Computed values

N2H4 adsorbed on fluorinated monoclinic HfO2(001) with 7.6 bridging F per nm² (non-dissociative adsorption, θ = 0.95 nm⁻²) was studied in HSE06-D3//r2SCAN+rVV10 (remark: not checked against measurements; one of several forms of this termination; the surface is metastable, as it has a lower form), where its adsorption energy (negative if bound) equals -2.03 eV.